## SrRh2Zn [R-3m]
PET-MAD-S 1.6 (machine-learned potential) results
lowest ω_opt(Γ) (< 0 if imaginary): 61.50 cm-1

## Bi5SbS4Te5 [Cm]
PET-OMat-S+D3(BJ) (machine-learned potential) results
lowest ω_opt(Γ) (< 0 if imaginary): 32.97 cm-1

## Sc2CuGa2 [P4/mbm]
PBEsol results
lowest ω_opt(Γ) (< 0 if imaginary): 62.08 cm-1

## Ag6ZnSn2 [Immm]
PBEsol results
lowest ω_opt(Γ) (< 0 if imaginary): 30.17 cm-1

## SnAt2 [P63mc]
rVV10 results
lowest ω_opt(Γ) (< 0 if imaginary): 16.48 cm-1

## Sc4RhPd2Au [R-3m]
PET-OMAD-S (machine-learned potential) results
lowest ω_opt(Γ) (< 0 if imaginary): 53.58 cm-1

## Ta8Au [I4/mmm]
PET-OMAD-S (machine-learned potential) results
lowest ω_opt(Γ) (< 0 if imaginary): 67.17 cm-1

## KSr2RuO5 [Immm]
PBEsol results
remark: not the ground state
lowest ω_opt(Γ) (< 0 if imaginary): 74.02 cm-1

## Nb4RhPt3 [P4/mmm]
PET-OMAD-S (machine-learned potential) results
lowest ω_opt(Γ) (< 0 if imaginary): 57.19 cm-1

## SrPtAl2 [R-3m]
PBEsol results
lowest ω_opt(Γ) (< 0 if imaginary): 73.01 cm-1

## Hf2Se3 [P2_1/m]
PBEsol results
lowest ω_opt(Γ) (< 0 if imaginary): 59.46 cm-1

## BiTeSe4 [P-1]
rVV10 results
lowest ω_opt(Γ) (< 0 if imaginary): 42.05 cm-1

## BaAuGa [P2_13]
PBEsol results
lowest ω_opt(Γ) (< 0 if imaginary): 34.03 cm-1

## ScZrRuFe [F-43m]
PBEsol results
lowest ω_opt(Γ) (< 0 if imaginary): 182.6 cm-1

## Rb2KTcO4 [I-4]
SevenNet-l3i5 (machine-learned potential) results
lowest ω_opt(Γ) (< 0 if imaginary): 51.06 cm-1

## Sc2NiAs [Amm2]
MACE-MPA-0 (machine-learned potential) results
lowest ω_opt(Γ) (< 0 if imaginary): 116.8 cm-1

## NbNi2Te2Se [P2_1/m]
rVV10 results
lowest ω_opt(Γ) (< 0 if imaginary): 49.65 cm-1

## Ga3Al2N2Sb3 [Cm]
PBEsol results
lowest ω_opt(Γ) (< 0 if imaginary): 40.72 cm-1

## MgCdSeTe [Cc]
PET-MAD-S 1.6 (machine-learned potential) results
lowest ω_opt(Γ) (< 0 if imaginary): 47.27 cm-1

## NbIrCuAl [F-43m]
PBEsol results
lowest ω_opt(Γ) (< 0 if imaginary): 98.13 cm-1

## Rh4Co [R-3m]
PBEsol results
lowest ω_opt(Γ) (< 0 if imaginary): 85.04 cm-1

## VCr8 [I4/mmm]
MACE-MPA-0 (machine-learned potential) results
lowest ω_opt(Γ) (< 0 if imaginary): 168.5 cm-1

## Fe3CoNi6 [P2_1/m]
MEAM (force field) results
lowest ω_opt(Γ) (< 0 if imaginary): 112.8 cm-1

## GaAlSSe2 [Cc]
PBEsol results
lowest ω_opt(Γ) (< 0 if imaginary): 62.10 cm-1